Calculated properties

Q: What does rev-vdW-DF2 give for MoCl4 adsorbed on Mo(321) precovered with 5.4 Si per nm² (1.11 nm² cell) (remark: it may split as it lands)?
A: The net Bader charge on the adsorbate is -1.33 e, the work function change on adsorption is 0.57 eV and the highest harmonic wavenumber of the adsorbate is 310 cm-1.